Simulation summary

Q: What does r2SCAN give for ruthenium diffusion in the Rh lattice (remark: this method missed its lab check; not relaxed in its magnetic state)?
A: The migration barrier of the Ru_Rh–V_Rh complex is 2.12 eV.